{"formula": "CrCo3", "sg": "P63/mmc", "case": "neutral H interstitial, 24-atom cell, Co-rich", "xc": "PBEsol", "remark": "doubtful", "defect formation enthalpy ΔH_f [eV]": 0.07}
{"formula": "ZrGe", "sg": "Pnma, No. 62", "case": "Al-for-Ge substitution, sublattice concentration 1/16", "xc": "r2SCAN+SOC", "remark": "doubtful: it includes the strain energy of another functional's geometry", "substitution energy [eV]": 0.34}
{"formula": "Pd7Cu3", "sg": "C2/m, No. 12", "xc": "LDA", "DOS near E_F (about ±0.4 eV) [states/eV per atom]": 1.054}
{"formula": "Ti3MoC3", "sg": "Cmcm, No. 63", "xc": "r2SCAN", "DOS near E_F (about ±0.4 eV) [states/eV per atom]": 0.332}
{"formula": "NiRu7", "sg": "P-6m2, No. 187", "xc": "RPA@PBEsol", "remark": "doubtful: it includes the strain energy of another functional's geometry", "formation energy [eV atom⁻¹]": 0.06}
{"formula": "SrNiO3", "sg": "Pm-3m", "case": "Zn substituting for Ni, 1 in 8", "xc": "r2SCAN+rVV10", "substitution energy [eV]": -0.09}
{"formula": "Gd3GaO", "sg": "Pm-3m, No. 221", "xc": "PBEsol", "net magnetization [μB/atom]": 4.22}
{"formula": "HfO2", "case": "(100)-oriented film, thickness ≈ 7 Å, Se substituted for the outermost O", "xc": "WC", "remark": "doubtful", "WF [eV]": 3.95}